Calculated properties

low-density amorphous InGaZnO₄ (5.24 g/cm³), O atom (neighbours Ga at 1.85 Å (which has 4 O), Ga at 1.85 Å (3 O), In at 2.25 Å (6 O), In at 2.47 Å (6 O); 2.79 Å from the defect) at an O vacancy holding two H (charge 0; as two H on metals; the missing O was bonded to 2 Ga and 1 Zn; nearest metals Ga at 1.9 Å, Zn at 2.1 Å, Ga at 2.2 Å, In at 3.4 Å and Ga at 3.7 Å); r2SCAN (remark: such values missed their lab check; a learned potential made the glass); NQCC C_Q for ¹⁷O -1.79 MHz; asymmetry parameter η of the electric field gradient tensor 0.40